Calculated properties

When the 12 non-hydroxyl O atoms (those within 4 Å of the defect) at interstitial H (charge -1; as a hydroxyl; nearest metals Zn at 2.3 Å, Zn at 2.3 Å, Zn at 2.6 Å, In at 2.6 Å and In at 2.6 Å) in In-Zn-O in the amorphous phase (In:Zn at. ratio 1:5) is calculated with r2SCAN (remark: not checked against measurements; a learned potential made the glass; metals trap two of the electrons, and in HSE06 such forms are almost never as stable as charge +1; without the cell's charged background, about 0.2 eV higher per unit of positive charge), the average initial-state O 1s BE shift vs. the same atoms in the defect-free cell is 0.03 eV.